Computed values

MgFe2Pd9 [I4/mmm], I4/mmm order with 67% unlike pairs / r²SCAN / average DOS within approximately ±0.4 eV of the Fermi level 0.701 states/eV per atom / spin polarisation near the Fermi level -29.17 % / largest on-site spin moment 3.587 μ_B / ΔE relative to the P4/mmm configuration 2.154 meV atom⁻¹
orthorhombic AgSbO [Pnma, orthorhombic] / PBEsol / average DOS within approximately ±0.4 eV of the Fermi level 0.186 states/eV per atom / shear modulus (VRH average) 6.02 GPa / isotropic Young's modulus in the Voigt–Reuss–Hill (VRH) scheme 17.40 GPa / νH 0.445 / polycrystalline longitudinal sound velocity 3.019 km s⁻¹ / polycrystalline shear wave velocity 0.952 km s⁻¹
monoclinic HfZr₃Se₂Te₆ [P2/m, monoclinic] / LDA / average DOS within approximately ±0.4 eV of the Fermi level 0.296 states/eV per atom
Au9In3Bi2Sb [R3], at 4 GPa / PBEsol / average DOS within approximately ±0.4 eV of the Fermi level 0.339 states/eV per atom
Fe4CoSe8 [C2/m] / r²SCAN / average DOS within approximately ±0.4 eV of the Fermi level 0.571 states/eV per atom / spin polarisation near the Fermi level -5.37 % / largest on-site spin moment 2.962 μ_B
monoclinic Ti₆C₃N₂ [C2/m, monoclinic] / r²SCAN / average DOS within approximately ±0.4 eV of the Fermi level 0.348 states/eV per atom
trigonal WNb₅C₃N₃ [P3m1, trigonal] / BEEF-vdW / average DOS within approximately ±0.4 eV of the Fermi level 0.391 states/eV per atom
monoclinic Pd₈CoFe₂ [C2/m, monoclinic], same cell size and shape as Fe₂CoNi₈ / PBEsol / average DOS within approximately ±0.4 eV of the Fermi level 0.850 states/eV per atom / spin polarisation near the Fermi level -6.03 % / largest on-site spin moment 2.623 μ_B
trigonal InBNSb [P3m1, trigonal] / r²SCAN+rVV10 / average DOS within approximately ±0.4 eV of the Fermi level 0.153 states/eV per atom
monoclinic Ni₄Ru₂WNbSi₁₀ [C2, monoclinic] / OFR2 / average DOS within approximately ±0.4 eV of the Fermi level 0.275 states/eV per atom
Fe2AgGa3 [P4/mmm], no spin / HSE06 / average DOS within approximately ±0.4 eV of the Fermi level 0.365 states/eV per atom
Sr3Ta2TiO9 [P-3m1], -2.4% uniaxial strain along [11-20] / PBEsol+D3(BJ)-ATM / average DOS within approximately ±0.4 eV of the Fermi level 0.211 states/eV per atom / strain energy per atom 5.231 meV atom⁻¹ / stress along the uniaxial loading direction (positive for tension) -5.648 GPa
Ti6O [P-31c], +2.4% biaxial strain in the (10-10) plane / PBEsol / average DOS within approximately ±0.4 eV of the Fermi level 0.896 states/eV per atom / strain energy per atom 9.689 meV atom⁻¹ / average in-plane stress (tensile positive) 4.849 GPa
hexagonal Ir₇Ge₃Si [P-6m2, hexagonal], same cell size and shape as Pt₇Ge₃Si / PBEsol (remark: doubtful: it relaxed to a cell whose proportions differ from the given one's by over 8%) / average DOS within approximately ±0.4 eV of the Fermi level 0.743 states/eV per atom
NbCo6Ti5 [Cmmm], at 8 GPa / mBEEF (remark: doubtful: the average over energy may be far from the value at the Fermi level itself, and can even change the other way) / average DOS within approximately ±0.4 eV of the Fermi level 0.655 states/eV per atom
orthorhombic Cr₃WNb₄N₄ [Amm2, orthorhombic] / HSE12 / average DOS within approximately ±0.4 eV of the Fermi level 0.256 states/eV per atom
orthorhombic RuTaP [Pnma, orthorhombic] / BLYP / average DOS within approximately ±0.4 eV of the Fermi level 0.361 states/eV per atom
orthorhombic MnScSi [Pnma, orthorhombic] / PBEsol / average DOS within approximately ±0.4 eV of the Fermi level 0.836 states/eV per atom / largest on-site spin moment 1.971 μ_B
hexagonal ZnCuRhY₃Mg₃ [P-62c, hexagonal], applied [1-100]–[11-20] shear of +2.25% / r²SCAN / average DOS within approximately ±0.4 eV of the Fermi level 0.678 states/eV per atom / strain energy per atom 0.798 meV atom⁻¹ / shear stress 0.549 GPa
URuB4 [Cmmm] / HSE06 / average DOS within approximately ±0.4 eV of the Fermi level 0.352 states/eV per atom
trigonal Pt₂Sn₃Te₁₀ [P-3m1, trigonal] / BEEF-vdW / average DOS within approximately ±0.4 eV of the Fermi level 0.423 states/eV per atom
trigonal CdGeTeO₆ [P-31m, trigonal] / r²SCAN / average DOS within approximately ±0.4 eV of the Fermi level 0.561 states/eV per atom / ΔE relative to the P312 configuration 232.6 meV atom⁻¹
orthorhombic MoWV₂S₈ [Imm2, orthorhombic] / r²SCAN+D3(BJ) / average DOS within approximately ±0.4 eV of the Fermi level 0.174 states/eV per atom / spin polarisation near the Fermi level -57.14 % / largest on-site spin moment 1.000 μ_B
FeBi2O6 [Pnnm], at 20 GPa / PBEsol / average DOS within approximately ±0.4 eV of the Fermi level 0.357 states/eV per atom / spin polarisation near the Fermi level -26.65 % / largest on-site spin moment 0.607 μ_B
rhombohedral Ni₈LaCaSr₂ [R3m, rhombohedral], pressurized to 12 GPa / vdW-DF-cx / average DOS within approximately ±0.4 eV of the Fermi level 0.681 states/eV per atom
MoAs [P63/mmc] / HSE06 / average DOS within approximately ±0.4 eV of the Fermi level 0.350 states/eV per atom / shear modulus (VRH average) 137.0 GPa / isotropic Young's modulus in the Voigt–Reuss–Hill (VRH) scheme 337.2 GPa / νH 0.231 / polycrystalline longitudinal sound velocity 6.597 km s⁻¹ / polycrystalline shear wave velocity 3.904 km s⁻¹
rhombohedral VMn₃Ag₃Se₈ [R-3m, rhombohedral] / PBEsol / average DOS within approximately ±0.4 eV of the Fermi level 0.483 states/eV per atom / spin polarisation near the Fermi level 44.22 % / shear modulus (VRH average) 18.79 GPa / isotropic Young's modulus in the Voigt–Reuss–Hill (VRH) scheme 51.55 GPa / single-crystal elastic constant C11 102.3 GPa / single-crystal elastic constant C12 40.78 GPa
tetragonal PbInZn₄Hf₆ [I4/mmm, tetragonal], +3% biaxial strain parallel to (001), zero out-of-plane strain / PBEsol / average DOS within approximately ±0.4 eV of the Fermi level 0.797 states/eV per atom / strain energy per atom 24.11 meV atom⁻¹ / average in-plane stress (tensile positive) 6.385 GPa
tetragonal Pd₉MoTa₂ [P4/mmm, tetragonal], +3.6% biaxial strain parallel to (001), zero out-of-plane strain / r²SCAN / average DOS within approximately ±0.4 eV of the Fermi level 0.682 states/eV per atom / spin polarisation near the Fermi level 37.94 % / largest on-site spin moment 2.797 μ_B
trigonal Pt₄NbS₆Se₄ [P3m1, trigonal] / rev-vdW-DF2 / average DOS within approximately ±0.4 eV of the Fermi level 0.270 states/eV per atom
monoclinic SnGa₂GeSb₂Te₈ [Pm, monoclinic] / rev-vdW-DF2 / average DOS within approximately ±0.4 eV of the Fermi level 0.331 states/eV per atom
orthorhombic In₃HgZn₂Ba₆ [Immm, orthorhombic], applied [010]–[100] shear of +4.5% / PBEsol / average DOS within approximately ±0.4 eV of the Fermi level 0.724 states/eV per atom / strain energy per atom 4.890 meV atom⁻¹ / shear stress 0.991 GPa